DFT results

With r2SCAN+rVV10, we obtain for Ba4S [Pm-3m] a volume of 51.5 A^3/atom.